DFT results

crystal, system, method, remark, ¹⁷O NMR quadrupolar coupling parameter C_Q [MHz], EFG tensor asymmetry
amorphous InGaZnO4 cooled from the melt at 3 K/ps, "O atom (neighbours Zn at 1.94 Å (which has 4 O), Zn at 1.97 Å (4 O), Zn at 2.04 Å (4 O), In at 2.08 Å (5 O); 2.96 Å from the defect) at an O vacancy holding one H (charge +1; as H on metal; the missing O was bonded to 3 In; nearest metals In at 2.1 Å, In at 2.1 Å, In at 2.2 Å, Zn at 2.9 Å and Ga at 3.4 Å)", HSE06 on r2SCAN geometries, "such values missed their lab check; a learned potential made the glass; the sign means little, as η is near 1", 2.53, 0.99